* orthorhombic NaNb3O8 (sodium triniobate) (Pmmn): r²SCAN shifted to the HSE06 gap E_onset (direct absorption, α = 1/μm) 4.57 eV, calculated absorption onset relative to the band gap 0.43 eV, E_onset (direct absorption, α = 10/μm) 4.82 eV, α at 589 nm (direct transitions only) 0.00 per μm, ideal solar cell efficiency for a 0.5 μm thick absorber with direct absorption only 0.0 %
* Pu2O(PO4)2 (Cmce): r²SCAN shifted to the HSE06 gap E_onset (direct absorption, α = 1/μm) 3.10 eV, calculated absorption onset relative to the band gap 0.01 eV, E_onset (direct absorption, α = 10/μm) 3.17 eV, α at 589 nm (direct transitions only) 0.00 per μm, ideal solar cell efficiency for a 0.5 μm thick absorber with direct absorption only 3.5 %
* tetragonal sodium strontium yttrium fluoride (NaSr2YF8) (I-4m2): r²SCAN shifted to the HSE06 gap E_onset (direct absorption, α = 1/μm) 9.35 eV, calculated absorption onset relative to the band gap 0.37 eV, E_onset (direct absorption, α = 10/μm) 9.87 eV, α at 589 nm (direct transitions only) 0.00 per μm, ideal solar cell efficiency for a 0.5 μm thick absorber with direct absorption only 0.0 %
* monoclinic Tb3Si2O6Cl5 (C2/m): r²SCAN shifted to the HSE06 gap (remark: 4f levels left out) E_onset (direct absorption, α = 1/μm) 6.42 eV, calculated absorption onset relative to the band gap 0.24 eV, E_onset (direct absorption, α = 10/μm) 6.76 eV, α at 589 nm (direct transitions only) 0.00 per μm, ideal solar cell efficiency for a 0.5 μm thick absorber with direct absorption only 0.0 %
* monoclinic C10H4N2S4 (P21/c): r²SCAN+rVV10 shifted to the HSE06 gap E_onset (direct absorption, α = 1/μm) 3.06 eV, calculated absorption onset relative to the band gap 0.00 eV, E_onset (direct absorption, α = 10/μm) 3.06 eV, α at 589 nm (direct transitions only) 0.00 per μm, ideal solar cell efficiency for a 0.5 μm thick absorber with direct absorption only 3.3 %
* BaAc2BeS5 (I4/mcm): r²SCAN shifted to the HSE06 gap E_onset (direct absorption, α = 1/μm) 3.47 eV, calculated absorption onset relative to the band gap 0.33 eV, E_onset (direct absorption, α = 10/μm) 4.12 eV, α at 589 nm (direct transitions only) 0.00 per μm, ideal solar cell efficiency for a 0.5 μm thick absorber with direct absorption only 1.5 %
* tetragonal francium molybdenum fluoride (Fr3MoF8) (I-42m): r²SCAN+U shifted to the HSE06 gap E_onset (direct absorption, α = 1/μm) 6.14 eV, calculated absorption onset relative to the band gap 2.51 eV, E_onset (direct absorption, α = 10/μm) 6.76 eV, α at 589 nm (direct transitions only) 0.00 per μm, ideal solar cell efficiency for a 0.5 μm thick absorber with direct absorption only 0.0 %
* rhombohedral indium gallium chromium oxide (InGaCr2O6) (R3): r²SCAN+U shifted to the HSE06 gap E_onset (direct absorption, α = 1/μm) 4.37 eV, calculated absorption onset relative to the band gap 0.31 eV, E_onset (direct absorption, α = 10/μm) 4.68 eV, α at 589 nm (direct transitions only) 0.00 per μm, ideal solar cell efficiency for a 0.5 μm thick absorber with direct absorption only 0.0 %
* triclinic AlPSe2S2 (P1): r²SCAN+rVV10 shifted to the HSE06 gap E_onset (direct absorption, α = 1/μm) 3.27 eV, calculated absorption onset relative to the band gap 0.68 eV, E_onset (direct absorption, α = 10/μm) 4.08 eV, α at 589 nm (direct transitions only) 0.00 per μm, ideal solar cell efficiency for a 0.5 μm thick absorber with direct absorption only 2.1 %
* Zn2P2O7 (P-1): r²SCAN shifted to the HSE06 gap E_onset (direct absorption, α = 1/μm) 6.92 eV, calculated absorption onset relative to the band gap 0.89 eV, E_onset (direct absorption, α = 10/μm) 7.98 eV, α at 589 nm (direct transitions only) 0.00 per μm, ideal solar cell efficiency for a 0.5 μm thick absorber with direct absorption only 0.0 %
* trigonal potassium nickel iron fluoride (KNiFeF6) (P312): r²SCAN+U shifted to the HSE06 gap E_onset (direct absorption, α = 1/μm) 4.81 eV, calculated absorption onset relative to the band gap 0.43 eV, E_onset (direct absorption, α = 10/μm) 4.92 eV, α at 589 nm (direct transitions only) 0.00 per μm, ideal solar cell efficiency for a 0.5 μm thick absorber with direct absorption only 0.0 %
* TlAgCa2Br6 (R3): r²SCAN+rVV10 shifted to the HSE06 gap E_onset (direct absorption, α = 1/μm) 4.47 eV, calculated absorption onset relative to the band gap 0.08 eV, E_onset (direct absorption, α = 10/μm) 4.88 eV, α at 589 nm (direct transitions only) 0.00 per μm, ideal solar cell efficiency for a 0.5 μm thick absorber with direct absorption only 0.0 %